First-principles data

1. Q³ α-cristobalite SiO2(101) surface (4.9 SiOH nm⁻²), band of the Si-O stretch of OH bonded to Hf and Si (one mode per cell) at the reacting site after the step Hf-O-H* + TiCl4 → Hf-O-TiCl3* + HCl (earlier: HfCl4 binds at O-H and loses Cl as HCl, then H2O replaces the grafted group's Cl with OH, releasing HCl (three times)), slab model with a cell area of 1.6 nm²: rev-vdW-DF2 (remark: not checked against measurements; the product may have lower forms; less sure, as it couples to atoms that were held) IR intensity per cell with the field normal to the surface 0.2 km/mol
2. NH2/H-terminated Si(100)-(2×1) (one of each per dimer, all NH2 on the same side of the dimer row), band of the N-C stretch of CH2 bonded to C and N (mixed with the N-C stretch of CH3 bonded to N; the higher in wavenumber of 2 such; 3 modes per cell) at the reacting site after the step N-H* + Hf(NEtMe)4 → N-Hf(NEtMe)3* + HNEtMe, slab model with a cell area of 1.2 nm²: PBEsol (remark: not checked against measurements; the product may have lower forms) IR intensity per cell with the field normal to the surface 14 km/mol
3. β-Si3N4(0001) with 6.0 NH2 and 6.0 NH per nm², band of the rock of NH2 bonded to Si (3 modes per cell) at the reacting site before the step N-H* + Si(nPr)(OMe)3 → N-Si(nPr)(OMe)2* + MeOH, 1.5 nm² cell: PBEsol (remark: not checked against measurements) IR intensity per cell with the field normal to the surface 1.7 km/mol
4. amorphous InGaZnO4 with 6.9 OH per nm², band of the antisymmetric Si-O stretch of O bonded to C and Si (mixed with the O-C stretch of CH2 bonded to C and O; skeletal bend at Si bonded to four O; one mode per cell) at the reacting site after the step O-H* + Si(OEt)4 → O-Si(OEt)3* + EtOH, 1.2 nm² cell: rev-vdW-DF2 (remark: not checked against measurements; one small patch, and a learned potential made the glass; the product may have lower forms) IR intensity per cell with the field normal to the surface 1.3 km/mol